Computed values

At the r2SCAN meta-GGA level, an Ag-for-Cd substitution (site 2 of 2) in ordered Cd0.6Hg0.4Se in Cm, No. 8 (1 in 9) shows a substitution energy of 1.82 eV.

According to vdW-DF-cx, a Cu-for-Au substitution in Hf3Au2Al in Fd-3m, No. 227 (1 in 8) (remark: doubtful: it includes the strain energy of another functional's geometry) has a substitution energy of 0.56 eV.

According to r2SCAN meta-GGA, a Sb-for-Te substitution in Cu2HgSiSe2Te2 in C2, No. 5 (1 in 8) has a substitution energy of 0.81 eV.

According to DFT (PBEsol), As substituting for Ge in V6AlGe in Pm-3 (1 in 4) has a substitution energy of -0.51 eV.

According to SG4, a Ge-for-Ga substitution in MgLaPd2Ga in I-4m2, No. 119 (1 in 5) has a substitution energy of -0.02 eV.

According to SevenNet-l3i5 (machine-learned potential), a Zn-for-Ga substitution (10-fold site) in ScFeGa3 in Pm-3m, No. 221 (1 in 18) has a substitution energy of 0.16 eV.

At the SevenNet-l3i5 (machine-learned potential) level, a Se-for-O substitution (site 1 of 9) in Zn3BPO7 in Cm, No. 8 (1 in 28) shows a substitution energy of 3.58 eV.

According to HSE06 hybrid DFT, a Pb-for-Ga substitution (12-fold site) in LaCu4Ga6 in P-6m2, No. 187 (1 in 18) has a substitution energy of 1.22 eV.

According to PET-OMAD-S (machine-learned potential), C substituting for P (8-fold site) in La2Cu2P3 in P-1 (1 in 12) has a substitution energy of 2.86 eV.

According to PET-OMat-S+D3(BJ) (machine-learned potential), a N-for-S substitution (site 5 of 7) in W3Mo2S7Se3 in Cm, No. 8 (1 in 14) has a substitution energy of 1.78 eV.

At the DFT-LDA level, a Fe-for-vanadium substitution in spinel Mg2VO4 (1 in 4) (remark: doubtful: it includes the strain energy of another functional's geometry) shows a substitution energy of 2.57 eV.

According to HSE06 hybrid DFT, an In-for-Ge substitution (site 2 of 3) in IrGe4 in P3_121, No. 152 (1 in 24) has a substitution energy of 0.43 eV.

At the SevenNet-0 (machine-learned potential) level, a F-for-O substitution (site 2 of 3) in ordered Hf0.25Ti0.75O2 in Immm, No. 71 (1 in 32) shows a substitution energy of -1.07 eV.

According to DFT (PBEsol), a P-for-O substitution (site 3 of 3) in magnesium selenate (MgSeO4) in Pnma, No. 62 (1 in 32) has a substitution energy of 4.92 eV.

According to r2SCAN-L, W substituting for Nb (site 4 of 4) in ZrTaNb4N6 in P3m1 (1 in 16) (remark: doubtful: it includes the strain energy of another functional's geometry) has a substitution energy of 2.24 eV.

At the AM05 level, a Ru-for-Cu substitution in delafossite copper indium oxide (1 in 7) (remark: doubtful: it includes the strain energy of another functional's geometry) shows a substitution energy of 2.80 eV.

According to mBEEF, a Sb-for-S substitution in 1T-titanium disulfide (1 in 18) (remark: doubtful: it includes the strain energy of another functional's geometry) has a substitution energy of 2.53 eV.

At the r2SCAN meta-GGA level, a Sb-for-As substitution in LiRaAgAs2 in I-4m2, No. 119 (1 in 10) shows a substitution energy of 0.19 eV.

At the SevenNet-0 (machine-learned potential) level, Na substituting for Ti (8-fold site) in Ti5Ge3 in P63/mcm (1 in 20) shows a substitution energy of 2.41 eV.

According to PET-OMat-S (machine-learned potential), a P-for-Se substitution in Pt3Bi2Se2 in I2_13, No. 199 (1 in 8) has a substitution energy of 0.07 eV.

According to WC, a Ga-for-Zn substitution in barium zinc pyrophosphate (BaZnP2O7) in P-1, No. 2 (1 in 4) (remark: doubtful: it includes the strain energy of another functional's geometry) has a substitution energy of 1.50 eV.

According to r2SCAN meta-GGA, an Y-for-La substitution (3-fold site) in LaB2C in R-3m, No. 166 (1 in 6) has a substitution energy of -0.31 eV.

According to DFT (PBEsol), Li on a lattice site (12-fold site) in tungsten (W) in Pm-3n, No. 223 (1 in 32) (remark: doubtful) has a substitution energy of 2.02 eV.

According to r2SCAN+D3(BJ)+SOC, a vanadium-for-Ta substitution (site 2 of 2) in Ta2NbWSi8 in P2/m, No. 10 (1 in 8) (remark: doubtful: it includes the strain energy of another functional's geometry) has a substitution energy of 0.19 eV.